Compound  Symmetry  System  Theory  Remark  Result
LaPSe(010)  Pnma, #62  11.6 Å thick film  r2SCAN  -  surface energy per unit area 0.95 J m-2
Y6NiBr10  P-1  -  PBEsol  -  E_form -1.73 eV atom⁻¹
Hf2Ta2V3C7  R3m  -  HSE06  -  E_form -0.70 eV atom⁻¹
UCr6P4  P-6m2  neutral Cr-on-P antisite (9-fold site), 33-atom cell, from the pure elements  HSE06  doubtful: it includes the strain energy of another functional's geometry  formation enthalpy 3.73 eV
CrCoMgS4  Imma, #74  Bi at the S position (next to 2 Co, 1 Cr and 1 Mg), 1 out of 16  r2SCAN  -  substitution energy E_sub 2.90 eV
RbSnInCl6  P312  -  optB88-vdW  -  conduction-band effective mass 1.35 m0
Al2Cu4Ni  Cm, #8  -  EAM (force field)  -  lowest optical phonon frequency at Γ (imaginary shown as negative) 98.88 cm-1
HgCd2Te3(110)  Cmc2_1, #36  13.8 Å thick film  rev-vdW-DF2  -  EA 4.28 eV
In2Ca5  C2/c, #15  Zn at the In position, 1 out of 8  r2SCAN  doubtful: a label or description may not fit the structure that was computed  a 10.72 Å
InBiCu2Se4  I-42m, #121  neutral antisite Cu on the In sublattice, pure-element reservoirs, 32-atom supercell  MACE-MPA-0 (machine-learned potential)  -  formation enthalpy 0.84 eV
Zr5Ge3O  P-31m, #162  Hf at the Zr position (8-fold site), 1 out of 30  SCAN  doubtful: it includes the strain energy of another functional's geometry  substitution energy E_sub 0.17 eV
GaIn7P6As2  Pm, #6  neutral In vacancy (site 7 of 7), pure-element reservoirs, 32-atom supercell  AM05  doubtful: it includes the strain energy of another functional's geometry  formation enthalpy 3.59 eV